Simulation summary

r²SCAN+rVV10 run on Au1 La4 S2 Se1 (P2/m) finished: unscreened Drude ħω_p = 2.76 eV, minimum Drude plasma frequency over polarization directions = 2.44 eV, energy of the lowest-lying plasmon = 11.74 eV, plasmonic FOM (−Re ε/Im ε) at 633 nm = 0.77, solar absorptance αs (opaque) = 51 %, visible transmittance T_vis at a film thickness of 10 nm = 69 %
r²SCAN+rVV10 run on As5 La1 Y4 (C2/m) finished: unscreened Drude ħω_p = 1.54 eV, energy of the lowest-lying plasmon = 10.85 eV, solar absorptance αs (opaque) = 63 %, visible transmittance T_vis at a film thickness of 10 nm = 42 %, energy width ΔE of the hyperbolic window = 0.00 eV, average interband ε₂ between 800 and 2500 nm = 7.1
DFT (r2SCAN) run on Cu4 Hf2 Ni3 (C2/m) finished: unscreened Drude ħω_p = 3.06 eV, minimum Drude plasma frequency over polarization directions = 2.77 eV, energy of the lowest-lying plasmon = 12.51 eV, plasmonic FOM (−Re ε/Im ε) at 633 nm = 0.37, solar absorptance αs (opaque) = 36 %, visible transmittance T_vis at a film thickness of 10 nm = 25 %
DFT (r2SCAN) run on In2 Sr3 Zn1 (Cmmm) finished: unscreened Drude ħω_p = 4.86 eV, minimum Drude plasma frequency over polarization directions = 4.68 eV, energy of the lowest-lying plasmon = 10.10 eV, plasmonic FOM (−Re ε/Im ε) at 633 nm = 0.64, solar absorptance αs (opaque) = 34 %, visible transmittance T_vis at a film thickness of 10 nm = 36 %
DFT (r2SCAN) run on Sr2Al2Ge2P (C2/m) finished: unscreened Drude ħω_p = 2.83 eV, minimum Drude plasma frequency over polarization directions = 1.60 eV, energy of the lowest-lying plasmon = 13.38 eV, solar absorptance αs (opaque) = 58 %, visible transmittance T_vis at a film thickness of 10 nm = 34 %, energy width ΔE of the hyperbolic window = 0.25 eV
DFT (r2SCAN) run on Hf4 N3 Zn1 (P6₃/mmc) finished: unscreened Drude ħω_p = 3.27 eV, minimum Drude plasma frequency over polarization directions = 2.97 eV, energy of the lowest-lying plasmon = 15.44 eV, plasmonic FOM (−Re ε/Im ε) at 633 nm = 0.31, solar absorptance αs (opaque) = 37 %, visible transmittance T_vis at a film thickness of 10 nm = 25 %
DFT (r2SCAN) run on Bi1 In4 Sn4 (I4/mmm) finished: unscreened Drude ħω_p = 7.74 eV, energy of the lowest-lying plasmon = 12.06 eV, plasmonic FOM (−Re ε/Im ε) at 633 nm = 1.5, solar absorptance αs (opaque) = 14 %, visible transmittance T_vis at a film thickness of 10 nm = 11 %, energy width ΔE of the hyperbolic window = 0.00 eV
DFT (r2SCAN) run on Au3 Bi1 (P6₃/mmc) finished: unscreened Drude ħω_p = 5.31 eV, minimum Drude plasma frequency over polarization directions = 5.24 eV, energy of the lowest-lying plasmon = 11.47 eV, plasmonic FOM (−Re ε/Im ε) at 633 nm = 0.50, solar absorptance αs (opaque) = 32 %, visible transmittance T_vis at a film thickness of 10 nm = 20 %
DFT (r2SCAN) run on Ir3 La4 (I4̄3d) finished: unscreened Drude ħω_p = 2.72 eV, energy of the lowest-lying plasmon = 11.18 eV, solar absorptance αs (opaque) = 45 %, visible transmittance T_vis at a film thickness of 10 nm = 20 %, average interband ε₂ between 800 and 2500 nm = 31
DFT (r2SCAN) run on Mo1 Nb1 Pt6 (Pmm2) finished: unscreened Drude ħω_p = 3.37 eV, minimum Drude plasma frequency over polarization directions = 2.03 eV, solar absorptance αs (opaque) = 38 %, visible transmittance T_vis at a film thickness of 10 nm = 10 %, energy width ΔE of the hyperbolic window = 0.00 eV, average interband ε₂ between 800 and 2500 nm = 44
DFT (r2SCAN) run on Hf1 Ti1 Zr1 (P6₃/mmc) finished: unscreened Drude ħω_p = 3.06 eV, energy of the lowest-lying plasmon = 16.25 eV, solar absorptance αs (opaque) = 40 %, visible transmittance T_vis at a film thickness of 10 nm = 17 %, energy width ΔE of the hyperbolic window = 0.00 eV, average interband ε₂ between 800 and 2500 nm = 44
DFT (r2SCAN) run on LaMgGe2 (I41/amd) finished: unscreened Drude ħω_p = 3.09 eV, minimum Drude plasma frequency over polarization directions = 2.08 eV, energy of the lowest-lying plasmon = 13.77 eV, solar absorptance αs (opaque) = 46 %, visible transmittance T_vis at a film thickness of 10 nm = 23 %, energy width ΔE of the hyperbolic window = 0.00 eV